Computed values

| Formula | Symmetry | System | Functional | Remark | Defect formation enthalpy ΔH_f [eV] |
|---|---|---|---|---|---|
| TiV2MoN4 | P3m1 | neutral Mo vacancy, 32-atom cell, from the pure elements | DFT-LDA | doubtful: it includes the strain energy of another functional's geometry | 3.58 |
| orthorhombic ordered Ta0.5Nb0.5MoS4 | Pmm2 | neutral antisite Ta on the Mo sublattice (TaMo) (site 2 of 2), relative to the pure elements, supercell of 24 atoms | rev-vdW-DF2 | doubtful: it includes the strain energy of another functional's geometry | -0.92 |